Calculated properties

HgCd2Se3 (No. 146), Au replacing Cd (Au_{Cd}) (site 1 of 2), site fraction 1/8 by r2SCAN meta-GGA (remark: doubtful) => net magnetic moment of the simulation cell (spin only) 0.481 μB, max. atomic spin moment m_s 0.105 μB
ordered Mg0.25Hg0.25Zn0.5S (No. 121), Sb replacing S (Sb_{S}), site fraction 1/16 by PBEsol+U (remark: doubtful) => net magnetic moment of the simulation cell (spin only) 0.333 μB, max. atomic spin moment m_s 0.081 μB
Au14MnGe (No. 38), neutral vacancy on the Au sublattice (V_{Au}) (site 5 of 7), periodic cell with 32 atoms by HISS (remark: doubtful) => net magnetic moment of the simulation cell (spin only) 8.994 μB
AgBC4N4 (P-43m), Co substituting for Ag, 1 in 4 by DFT (PBEsol) => net magnetic moment of the simulation cell (spin only) 2 μB, max. atomic spin moment m_s 1.724 μB
U3Sb4 (No. 220), Ta replacing U (Ta_{U}), site fraction 1/12 by DFT-LDA (remark: doubtful: the moment doesn't fit the electron count, so bands are partly filled on this k-mesh) => net magnetic moment of the simulation cell (spin only) 22.5 μB, max. atomic spin moment m_s 1.889 μB
TlCaBr3, In replacing Ca (In_{Ca}) in a sheet, site fraction 1/6 by r²SCAN+D4 => net magnetic moment of the simulation cell (spin only) 1 μB, max. atomic spin moment m_s 0.387 μB
BaAgSF (P4/nmm), As substituting for S, 1 in 8 by r²SCAN+D4 (remark: doubtful) => net magnetic moment of the simulation cell (spin only) 0.333 μB, max. atomic spin moment m_s 0.099 μB
CuCNS (P63mc), Be substituting for Cu, 1 in 8 by HSE06 hybrid DFT (remark: doubtful) => net magnetic moment of the simulation cell (spin only) 1 μB
ZnCd4MgTe6 (No. 156), Sb replacing Te (Sb_{Te}) (site 5 of 6), 16.7% Sb doping by MS-PBEl (remark: doubtful) => net magnetic moment of the simulation cell (spin only) 0.179 μB, max. atomic spin moment m_s 0.059 μB
MoLa2O5 (No. 87), Nb replacing Mo (Nb_{Mo}), site fraction 1/4 by r2SCAN meta-GGA (remark: doubtful) => net magnetic moment of the simulation cell (spin only) 1 μB
Co3Ni5Cu2 (P3m1), Al substituting for Ni (site 5 of 5), 20% Al by DFT (PBEsol) (remark: doubtful) => net magnetic moment of the simulation cell (spin only) 7.278 μB
Al7P2As5 (No. 44), neutral vacancy on the As sublattice (V_{As}) (site 3 of 3), periodic cell with 28 atoms by optB88-vdW => net magnetic moment of the simulation cell (spin only) 0.954 μB, max. atomic spin moment m_s 0.061 μB
InNi3 (No. 194), As replacing Ni (As_{Ni}), site fraction 1/18 by HSE06 hybrid DFT (remark: doubtful) => net magnetic moment of the simulation cell (spin only) 8.22 μB
TiCaO3 (No. 74), neutral vacancy on the O sublattice (V_{O}) (3-fold site), periodic cell with 40 atoms by r²SCAN+D3(BJ)-ATM (remark: doubtful: the moment doesn't fit the electron count, so bands are partly filled on this k-mesh) => net magnetic moment of the simulation cell (spin only) 1.556 μB, max. atomic spin moment m_s 0.112 μB
Ba4NaB3N6 (No. 229), K replacing Ba (K_{Ba}), site fraction 1/16 by r²SCAN+D3(BJ) (remark: doubtful: the moment doesn't fit the electron count, so bands are partly filled on this k-mesh) => net magnetic moment of the simulation cell (spin only) 0.728 μB, max. atomic spin moment m_s 0.019 μB
Rb2NaLiTe2 (P-4m2), Sb substituting for Te, 1 in 8 by r2SCAN meta-GGA => net magnetic moment of the simulation cell (spin only) 0.998 μB, max. atomic spin moment m_s 0.293 μB
corundum V2O3 (R-3c), Ti substituting for V, 1 in 16 by HSE06 hybrid DFT => net magnetic moment of the simulation cell (spin only) 31 μB, max. atomic spin moment m_s 1.688 μB
Al2Ga2B3P7 (No. 8), neutral P-on-B antisite defect (P_{B}) (site 3 of 3), periodic cell with 42 atoms by HSE06 hybrid DFT => net magnetic moment of the simulation cell (spin only) 0.000 μB, max. atomic spin moment m_s 0.000 μB
Cd6S2Se3Te (No. 157), neutral vacancy on the Cd sublattice (V_{Cd}) (next to 2 S, 1 Se and 1 Te), periodic cell with 36 atoms by DFT (PBEsol) (remark: doubtful) => net magnetic moment of the simulation cell (spin only) 0.499 μB, max. atomic spin moment m_s 0.139 μB
Ge2SSe3 (Cm), As substituting for Se (site 3 of 3), 8.33% As by rVV10 => net magnetic moment of the simulation cell (spin only) 1 μB, max. atomic spin moment m_s 0.359 μB
ordered BeS0.5Se0.5 (No. 115), As replacing S (As_{S}), 25% As doping by r2SCAN meta-GGA (remark: doubtful) => net magnetic moment of the simulation cell (spin only) 0.375 μB, max. atomic spin moment m_s 0.103 μB
ordered Cd0.25Hg0.25Zn0.5Te (No. 38), neutral vacancy on the Cd sublattice (V_{Cd}), periodic cell with 32 atoms by WC (remark: doubtful: the moment doesn't fit the electron count, so bands are partly filled on this k-mesh) => net magnetic moment of the simulation cell (spin only) 0.849 μB, max. atomic spin moment m_s 0.150 μB
Mg2SiO4 (Fd-3m), Re substituting for Mg, 1 in 8 by r2SCAN meta-GGA => net magnetic moment of the simulation cell (spin only) 1 μB
AgNaC2 (No. 123), neutral Ag interstitial (Ag_{i}), periodic cell with 32 atoms by RS-DDH (remark: doubtful) => net magnetic moment of the simulation cell (spin only) 0.000 μB, max. atomic spin moment m_s 0.000 μB
AgBa2LiP2 (No. 187), Pd replacing Li (Pd_{Li}), site fraction 1/4 by HSE06 hybrid DFT (remark: doubtful) => net magnetic moment of the simulation cell (spin only) 0.000 μB, max. atomic spin moment m_s 0.085 μB
MgO (Fm-3m), Se substituting for Mg, 1 in 27 by PBEsol+SOC => net magnetic moment of the simulation cell (spin only) 1.995 μB, max. atomic spin moment m_s 0.809 μB, maximum magnitude of the site-projected orbital moment 0.003 μB
AlCoMn2 (No. 216), Sn replacing Co (Sn_{Co}), site fraction 1/8 by r²SCAN+rVV10 (remark: doubtful: the moment doesn't fit the electron count, so bands are partly filled on this k-mesh) => net magnetic moment of the simulation cell (spin only) 68.74 μB, max. atomic spin moment m_s 3.875 μB
wurtz-kesterite SnCoLi2S4, neutral vacancy on the S sublattice (V_{S}) (site 1 of 4), periodic cell with 32 atoms by DFT (PBEsol) => net magnetic moment of the simulation cell (spin only) 12 μB, max. atomic spin moment m_s 2.140 μB
alpha-cristobalite SiO2 (P41212), Au substituting for Si, 25% Au by AM05 => net magnetic moment of the simulation cell (spin only) 1 μB, max. atomic spin moment m_s 0.213 μB
FeLa2LiO6 (No. 148), Ru replacing Li (Ru_{Li}), site fraction 1/4 by DFT (PBEsol) (remark: not the ground state; doubtful) => net magnetic moment of the simulation cell (spin only) 11 μB, max. atomic spin moment m_s 2.802 μB
Sr4PbO5 (I4), neutral Cu interstitial, 30-atom cell by DFT (PBEsol) => net magnetic moment of the simulation cell (spin only) 1 μB, max. atomic spin moment m_s 0.106 μB
beta-GaSe (P63/mmc), Bi substituting for Se, 1 in 16 by r²SCAN+D3(BJ) (remark: doubtful) => net magnetic moment of the simulation cell (spin only) 0.423 μB, max. atomic spin moment m_s 0.095 μB